reaction 3 Hf(N(CH3)2)4(g) + 4 NH3(g) → Hf3N4(s) + 12 CH3NCH2(g) + 12 H2(g) | rev-vdW-DF2 (remark: this method missed its lab check, putting depositions too far uphill) | electronic reaction energy 11.45 eV | reaction free energy with each gas at 1 bar (200 °C) -2.25 eV | reaction free energy with each gas at 1 bar (300 °C) -4.43 eV | reaction free energy with each gas at 1 bar (400 °C) -6.64 eV
reaction WOCl4(g) + 1/2 (CH3)2NNH2(g) → W(s) + CO(g) + 1/2 N2(g) + 4 HCl(g) | r2SCAN+rVV10//rev-vdW-DF2 (remark: this method missed its lab check, putting depositions too far uphill) | electronic reaction energy 3.40 eV | reaction free energy with each gas at 1 bar (200 °C) 0.25 eV | reaction free energy with each gas at 1 bar (300 °C) -0.31 eV | reaction free energy with each gas at 1 bar (400 °C) -0.86 eV
the reaction TiI4(g) + 1/2 H2(g) + NH3(g) → TiN(s) + 4 HI(g) | rev-vdW-DF2 (remark: this method missed its lab check, putting depositions too far uphill) | electronic reaction energy 1.51 eV | reaction free energy with each gas at 1 bar (200 °C) 0.28 eV | reaction free energy with each gas at 1 bar (300 °C) 0.11 eV | reaction free energy with each gas at 1 bar (400 °C) -0.06 eV
reaction ZrCpCl3(g) + Si2Cl6(g) + 7 H2(g) → ZrSi2(s) + 5/2 C2H4(g) + 9 HCl(g) | r2SCAN+rVV10//rev-vdW-DF2 (remark: this method missed its lab check, putting depositions too far uphill) | electronic reaction energy 8.28 eV | reaction free energy with each gas at 1 bar (200 °C) 6.44 eV | reaction free energy with each gas at 1 bar (300 °C) 6.00 eV | reaction free energy with each gas at 1 bar (400 °C) 5.57 eV